PBEsol with a finer k-mesh on r2SCAN+rVV10 geometries run on wurtzite-phase Al0.86Sc0.14N(0001) film with top and bottom MoSi2(110) electrodes shorted together, 8 cation planes thick, ordered alloy with zigzag chains of the rarer cation, tetragonal MoSi2 strained to fit the film, abrupt single-domain model (remark: the same calculation in r2SCAN+rVV10 missed its lab check; the electrode is strained by up to 7.5%; an electrode reconstructed; includes any change in the interface's bonding) finished: change in electron Schottky barrier height on polarization reversal (P away from minus toward the electrode) = -0.24 eV
LDA on r2SCAN+rVV10 geometries run on orthorhombic (Pca2_1) ZrO2(001) ferroelectric capacitor with Pt(111) electrodes at zero bias, single-domain slab with 8 cation planes, fcc platinum strained to fit it, atomically abrupt interfaces, polarization measured from the cubic fluorite structure (remark: the same calculation in r2SCAN+rVV10 missed its lab check; the electrode is strained by up to 5.3%; an electrode reconstructed; includes any change in the interface's bonding) finished: change in electron Schottky barrier height on polarization reversal (P away from minus toward the electrode) = -0.40 eV
PBEsol with a finer k-mesh on r2SCAN+rVV10 geometries run on orthorhombic (Pca2_1) HfO2(001) ferroelectric capacitor with Nb(110) electrodes at zero bias, single-domain ferroelectric 8 cation planes thick, misfit taken up by straining bcc Nb, abrupt interfaces, taking P = 0 for cubic fluorite (remark: the same calculation in r2SCAN+rVV10 missed its lab check; includes any change in the interface's bonding) finished: change in electron Schottky barrier height on polarization reversal (P away from minus toward the electrode) = -0.44 eV
r2SCAN+rVV10 run on a shorted capacitor of wurtzite AlN (0001) between Pt(111) electrodes, 8 cation planes thick, fcc Pt strained to fit the film, single domain, with 1/3 O added for each outermost cation at its top interface, at the bottom electrode (remark: this method missed its lab check; an electrode reconstructed; an interface reacted; includes any change in the interface's bonding) finished: change in electron Schottky barrier height on polarization reversal (P away from minus toward the electrode) = -0.02 eV, screening length λ_eff = -0.001 angstrom
TASK on r2SCAN+rVV10 geometries run on short-circuited Rh/o-Hf0.5Zr0.5O2/Rh heterostructure (polar Pca2_1 phase, all layers (111)-oriented), 6 cation planes thick, ordered alloy, fcc Rh strained to fit the film, abrupt single-domain model, polarization counted from cubic fluorite, with 1/2 O removed and 1/2 N added for each outermost cation at its top interface, at the bottom electrode (remark: the same calculation in r2SCAN+rVV10 missed its lab check; includes any change in the interface's bonding) finished: change in electron Schottky barrier height on polarization reversal (P away from minus toward the electrode) = -0.20 eV
PBEsol on r2SCAN+rVV10 geometries run on wurtzite Al0.86B0.14N(0001) thin-film capacitor with its top and bottom Mo(111) electrodes shorted together, abrupt-interface single-domain slab with 8 cation planes, minority cations forming ordered zigzag chains, film lattice imposed in plane on bcc Mo (remark: the same calculation in r2SCAN+rVV10 missed its lab check; includes any change in the interface's bonding) finished: change in electron Schottky barrier height on polarization reversal (P away from minus toward the electrode) = 0.70 eV
RPBE on r2SCAN+rVV10 geometries run on hexagonal wurtzite Zn0.67Mg0.33O(0001) slab between the Ni-terminated (001) surfaces of two NiAl electrodes shorted together, single-domain ordered alloy film of 8 cation planes, less abundant cation in zigzag chains, atomically sharp contacts to CsCl-type NiAl strained to the film (remark: the same calculation in r2SCAN+rVV10 missed its lab check; a band edge is near the Fermi level in r2SCAN+rVV10, so carriers may spill into the film; includes any change in the interface's bonding) finished: change in electron Schottky barrier height on polarization reversal (P away from minus toward the electrode) = -0.42 eV
r2SCAN+rVV10 run on FE Hf0.5Zr0.5O2 (orthorhombic, Pca21, (001) orientation) contacted on both sides by TaN(001) electrodes shorted together, thickness: 8 cation planes, alloy: ordered, electrodes: TaN (B1) strained to the film, model: abrupt single-domain, P reference: cubic fluorite (remark: this method missed its lab check; the electrode is strained by up to 6.9%; includes any change in the interface's bonding) finished: change in electron Schottky barrier height on polarization reversal (P away from minus toward the electrode) = 0.52 eV, screening length λ_eff = 0.047 angstrom
PBEsol on r2SCAN+rVV10 geometries run on orthorhombic (Pca2_1) Hf0.5Zr0.5O2(111) ferroelectric capacitor with Ru(0001) electrodes at zero bias, 6 cation planes thick, ordered alloy, hcp Ru strained to fit the film, abrupt single-domain model, polarization counted from cubic fluorite, with Sn in place of all the outermost cations at its top interface, at the top electrode (remark: the same calculation in r2SCAN+rVV10 missed its lab check; includes any change in the interface's bonding) finished: change in electron Schottky barrier height on polarization reversal (P away from minus toward the electrode) = 0.28 eV
PBEsol on r2SCAN+rVV10 geometries run on a shorted capacitor of wurtzite Zn0.67Mg0.33O (0001) between Ta(110) electrodes, 8 cation planes thick, ordered alloy with zigzag chains of the rarer cation, bcc Ta strained to fit the film, single domain (remark: the same calculation in r2SCAN+rVV10 missed its lab check; an interface reacted; carriers spilled into the film in r2SCAN+rVV10, so barriers and fields reflect a pinned band edge, not the interface; includes any change in the interface's bonding) finished: change in electron Schottky barrier height on polarization reversal (P away from minus toward the electrode) = -0.04 eV
LDA on r2SCAN+rVV10 geometries run on short-circuited Ag/o-ZrO2/Ag heterostructure (polar Pca2_1 phase, all layers (111)-oriented), single-domain slab with 6 cation planes, fcc silver strained to fit it, atomically abrupt interfaces, polarization measured from the cubic fluorite structure (remark: the same calculation in r2SCAN+rVV10 missed its lab check; the electrode is strained by up to 6.2%; includes any change in the interface's bonding) finished: change in electron Schottky barrier height on polarization reversal (P away from minus toward the electrode) = 0.48 eV
PBEsol on r2SCAN+rVV10 geometries run on hexagonal wurtzite Al0.67Sc0.33N(0001) slab between the Ti-terminated (111) surfaces of two TiN electrodes shorted together, 8 cation planes thick, ordered alloy with zigzag chains of the rarer cation, rock-salt TiN strained to fit the film, single domain, with 1/3 O added for each outermost cation at its top interface, at the top electrode (remark: the same calculation in r2SCAN+rVV10 missed its lab check; the electrode is strained by up to 5.6%; an interface reacted; sensitive to spin; carriers spilled into the film in r2SCAN+rVV10, so barriers and fields reflect a pinned band edge, not the interface; includes any change in the interface's bonding) finished: change in electron Schottky barrier height on polarization reversal (P away from minus toward the electrode) = -1.59 eV